rutile HfO2; MACE-MPA-0 (machine-learned potential); energy relative to the Pbca structure 12.94 meV/atom